TaWTe4 in P-6m2
functional: rev-vdW-DF2
E_form: -0.15 eV per atom

SnSi4GeC6 in Cm
functional: r2SCAN
E_form: 0.01 eV per atom

TiRuGe2O8 in Imm2
functional: r2SCAN
remark: doubtful: it includes the strain energy of another functional's geometry
E_form: -2.04 eV per atom

Co4Cu5Si3 in P-43m
functional: MACE-MPA-0 (machine-learned potential)
E_form: 0.18 eV per atom